Q: What does PBE0 give for AgTlTe (space group Pnma) (+0.8% biaxial strain in the (001) plane)?
A: The calculated band gap is 1.7 eV.

Q: What does hybrid DFT (HSE06) give for RuPt₂ (space group Cmcm, orthorhombic)?
A: The calculated band gap is 0.0 eV.

Task: estimate the DD-r2SCANH result for BiInO₃ (space group R3̄, rhombohedral).
Answer: calculated band gap 3.3 eV

Q: What does r2SCAN+D3(BJ) give for Rb₂PdSeS (space group C2/m, monoclinic)?
A: The calculated band gap is 1.2 eV.